Computed values

When monoclinic ordered ZnHf<sub>0.5</sub>Ti<sub>0.5</sub>N<sub>2</sub> (#8) is calculated with HSE06+D3, the net magnetic moment μ is 0.00 μB/atom.

We ran r²SCAN on orthorhombic Sr<sub>2</sub>Pd<sub>2</sub>Cd (#71) and found that its net magnetic moment μ is 0.00 μB/atom.